1. anti-CdCl2-type Cs2O, (11-20) surface, 12.4 Å thick film: GGA-PBEsol electron affinity 1.34 eV; vs expt.: Cs2O (R-3m): electron affinity = 0.6 eV (n-type)
2. Sn4GeSSe9 (Cm), 2D slab, 2-layer: LDA (remark: doubtful) electron affinity 5.70 eV
3. Ag2S (P212121), (001) surface, 10.6 Å thick film: r²SCAN electron affinity 5.13 eV; vs expt.: Ag2S (P21/c): electron affinity = 3.66 eV
4. CdYCsBr6 (P312), (11-20) surface, 10.7 Å thick film: optB88-vdW electron affinity 3.89 eV
5. ordered Sb2S0.5Te2.5, neutral missing tellurium atom (site 5 of 5) in a sheet, 20 atoms/cell: rev-vdW-DF2 (remark: doubtful) electron affinity 4.54 eV
6. ordered Hf0.25Zr0.75S2, 2D slab: N12 electron affinity 5.10 eV
7. In6P5As (C2), (100) surface, 18.8 Å thick film: r²SCAN+D3(BJ)-ATM electron affinity 4.12 eV
8. MnTeMoO6, nitrogen on the oxygen site (3-fold site) in a sheet, on 1 of 24 sublattice sites: GGA-PBEsol (remark: not the ground state; doubtful) electron affinity 5.45 eV
9. Pd2GeO6 (C2/m), 2D slab, 3-layer: rVV10 electron affinity 6.80 eV
10. Mg2Si (Fm-3m), (111) surface, 7.3 Å thick film: LDA electron affinity 2.93 eV
11. ZnRbP (P-6m2), (11-20) surface, 8.1 Å thick film: LDA electron affinity 2.34 eV
12. RbBrF2 (R-3m), (11-20) surface, 4.6 Å thick film: r²SCAN+D3(BJ) electron affinity 2.87 eV
13. BaCaZn2Sn2 (P-3m1), (11-20) surface, 7.0 Å film: HSE06 (remark: doubtful) electron affinity 3.64 eV
14. HfPo (P63/mmc), (10-10) surface, 6.4 Å film: HSE06 electron affinity 3.49 eV
15. Ga3N2P (C2), (100) surface, 5.1 Å film: HSE06 electron affinity 4.07 eV
16. Al3LaO6 (C2/c), (001) surface, 5.4 Å thick film: MS1 electron affinity 1.27 eV
17. KLi2AcBi2 (P-3m1), (11-20) surface, 9.8 Å film: GGA-PBEsol electron affinity 2.80 eV
18. AlIn4P4Sb (I-4m2), (100) surface, 8.4 Å thick film: r²SCAN electron affinity 3.94 eV
19. ordered Mg0.5Hg0.5Se (Pna21), (100) surface, 11.1 Å thick film: r²SCAN electron affinity 4.34 eV
20. Te2O3F2 (P-1), 2D slab, thickness 1 layer: optB88-vdW electron affinity 3.81 eV
21. BeCN2 (I-42d), (110) surface, 8.1 Å thick film: LDA electron affinity 2.18 eV
22. CaGeO3 perovskite (Pnma), (100) surface, 10.6 Å thick film: GGA-PBEsol electron affinity 4.56 eV
23. IrKS2 (R-3m), (11-20) surface, 9.3 Å thick film: HSEsol electron affinity 2.89 eV
24. AuKBr3 (C2/m), (100) surface, 21.5 Å thick film: GGA-PBEsol electron affinity 4.91 eV
25. KAs (P212121), (001) surface, 11.5 Å thick film: HSE06 electron affinity 0.89 eV
26. PbO2 (C2/m), (001) surface, 8.4 Å thick film: HSE06 electron affinity 7.29 eV
27. CuKO2, (100)-oriented film, approximately 9 Å thick: HSE06 electron affinity 2.50 eV
28. AgPS (Pnma), (100) surface, 5.9 Å thick film: HISS electron affinity 4.31 eV
29. NbBiBa2O6 (C2/m), (010) surface, 12.0 Å thick film: r²SCAN+rVV10 electron affinity 2.44 eV
30. AuHS (Aem2), 2D slab, 3-layer: HSE12 electron affinity 2.37 eV
31. Cs2NaVO4 (P21/m), (010) surface, 12.3 Å film: vdW-DF-cx electron affinity 1.04 eV
32. Zn2MgO3 (P-3m1), (11-20) surface, 9.0 Å thick film: HSE06 electron affinity 3.51 eV